{"compound": "In2GaSe3", "space_group": "Cm", "method": "PET-OMat-S+D3(BJ) (machine-learned potential)", "remark": "without LO-TO splitting", "highest zone-center phonon [cm-1]": 279}
{"compound": "monoclinic ordered Na1.5Li0.5CO3", "space_group": "Cm", "method": "HSE06@PBE", "computed band gap [eV]": 5.62}